AgLiIn2Te4 in Aem2 / PBEsol / ΔHf: -0.37 eV atom⁻¹
tetragonal GaAl₄Sb₂As₃ in I4̄m2, No. 119 / HSE06 / ΔHf: -0.46 eV atom⁻¹
NiAg5 in Cmmm / PBEsol / ΔHf: 0.11 eV atom⁻¹
tetragonal NaCu₂AsSe₄ in P4̄2m, No. 111 / AM05 / ΔHf: -0.14 eV atom⁻¹
tetragonal Fe₅RhCu₂ in I4/mmm, No. 139 / PBEsol / ΔHf: 0.10 eV atom⁻¹
MgIrAgIn in P-43m / PBEsol / ΔHf: -0.20 eV atom⁻¹
Zr2TiNbSi4 in Pm / r²SCAN / ΔHf: -0.82 eV atom⁻¹
hexagonal Y₂TiAu₆ in P6/mmm, No. 191 / r²SCAN (remark: doubtful: it includes the strain energy of another functional's geometry) / ΔHf: -0.57 eV atom⁻¹
trigonal SrAg₂C₂O₆ in P3̄, No. 147 / LDA (remark: doubtful: it includes the strain energy of another functional's geometry) / ΔHf: -1.56 eV atom⁻¹
rhombohedral KCd₂Zn₂As₃ in R3̄m, No. 166 / r²SCAN / ΔHf: -0.37 eV atom⁻¹
SrAu4Sb4 in I4/m / PBEsol (remark: doubtful: the cell's symmetry or starting geometry may have kept it from a lower structure) / ΔHf: -0.24 eV atom⁻¹
monoclinic Pb₂LaNbO₆ in C2/m, No. 12 / SevenNet-l3i5+D3(BJ) (machine-learned potential) / ΔHf: -2.25 eV atom⁻¹